{"compound": "Y5Ir4Pd", "space_group": "P4/mmm", "method": "r2SCAN", "small-sphere absorption in water over the 400–700 nm range [μm²/μm³]": 26, "small-sphere absorption in water over the 700–1350 nm range [μm²/μm³]": 4.4}
{"compound": "VO(AsO4)", "space_group": "Pna21", "method": "r2SCAN", "mean V Bader volume [Å³]": 6.3, "mean As Bader volume [Å³]": 8.0, "mean O Bader volume [Å³]": 15.5}
{"compound": "RbKSr2Bi2", "space_group": "P4mm", "method": "r2SCAN+rVV10", "electron effective mass m* [m₀]": 0.20}
{"compound": "ScMgNi2", "space_group": "P4/mmm", "method": "r2SCAN", "CIE L*": 72, "color coordinate a*": 8, "color parameter b*": 2, "C* value in CIELAB color space": 8}
{"compound": "LaNi2Al", "space_group": "R-3m", "method": "r2SCAN", "elastic constant C11 [GPa]": 163, "elastic constant C12 [GPa]": 60.6, "elastic constant C13 [GPa]": 56.8, "elastic constant C33 [GPa]": 123, "elastic constant C44 [GPa]": 19.3, "elastic constant C14 [GPa]": -10.2}
{"compound": "CoNi2Cu", "space_group": "R-3m", "method": "r2SCAN", "optical reflectivity R at 450 nm [%]": 63, "optical reflectivity R at 550 nm [%]": 64, "optical reflectivity R at 633 nm [%]": 68, "optical reflectivity R at 650 nm [%]": 69}
{"compound": "CaPd7Sb2", "space_group": "I4/mmm", "method": "r2SCAN", "zz component of the Ca electric-field-gradient tensor in its principal axis system [×10²¹ V/m²]": -0.31, "(Vxx − Vyy)/Vzz at the Ca site": 0.00, "magnitude of e²qQ/h at the Ca site [MHz]": 0.301, "highest-frequency Ca NQR line [MHz]": 0.065, "zz component of the Sb electric-field-gradient tensor in its principal axis system [×10²¹ V/m²]": -5.60, "(Vxx − Vyy)/Vzz at the Sb site": 0.00}
{"compound": "Mn4SnSe8", "space_group": "R-3m", "method": "r2SCAN", "log-log slope of magnetic moment versus volume": 0.34, "bulk modulus [GPa]": 32.2}
{"compound": "Mo8Mn", "space_group": "I4/mmm", "method": "r2SCAN", "4d orbital population per Mo atom (occupied states)": 5.2, "EF-referenced center of mass of the occupied Mo 4d partial DOS [eV]": -2.71, "3d orbital population per Mn atom (occupied states)": 5.6, "EF-referenced center of mass of the occupied Mn 3d partial DOS [eV]": -2.54}
{"compound": "C14H14FNO2", "space_group": "P-1", "method": "r2SCAN+rVV10", "average C Bader charge [e]": 0.28, "average H Bader charge [e]": 0.04, "average O Bader charge [e]": -1.23, "average N Bader charge [e]": -1.32, "average F Bader charge [e]": -0.69}
{"compound": "Cs2CeS2Br2", "space_group": "I4/mmm", "method": "r2SCAN+rVV10", "mh* (ab plane) [m₀]": 0.48}
{"compound": "Rb2KPuCl6", "space_group": "P21/c", "method": "r2SCAN+U", "4p orbital population per Rb atom (occupied states)": 6.0, "centroid of the occupied Rb 4p PDOS (E_VBM = 0) [eV]": -10.18, "3p orbital population per K atom (occupied states)": 6.0, "centroid of the occupied K 3p PDOS (E_VBM = 0) [eV]": -12.77, "6d orbital population per Pu atom (occupied states)": 1.8, "5f orbital population per Pu atom (occupied states)": 5.2}
{"compound": "Sr3Ag4Al4", "space_group": "I-43m", "method": "r2SCAN", "partial DOS of Sr 4d states at EF per eV and Sr atom": 1.49, "partial DOS of Ag 4d states at EF per eV and Ag atom": 0.085, "partial DOS of Al 3p states at EF per eV and Al atom": 0.81}
{"compound": "CaRhSi2", "space_group": "Cmcm", "method": "r2SCAN", "4d orbital population per Rh atom (occupied states)": 8.5, "EF-referenced center of mass of the occupied Rh 4d partial DOS [eV]": -3.26, "3p orbital population per Si atom (occupied states)": 3.0, "EF-referenced center of mass of the occupied Si 3p partial DOS [eV]": -3.46}
{"compound": "Ta2Pt9In", "space_group": "P4/mmm", "method": "r2SCAN", "real permittivity ε′ at 633 nm": 20, "dielectric loss factor ε″ at 633 nm wavelength": 29}
{"compound": "Y2(SO4)3", "space_group": "R-3c", "method": "r2SCAN shifted to the HSE06 gap", "refractive index n (λ → ∞)": 1.52, "ion-clamped dielectric constant": 2.32, "refractive index at 589 nm": 1.53, "long-wavelength Δn": 0.003, "birefringence value (Δn) at λ = 589 nm": 0.004, "Abbe's number": 66}